* PdNiBe2O6 in R3: DFT-HSE06 calculated electronic band gap 2.85 eV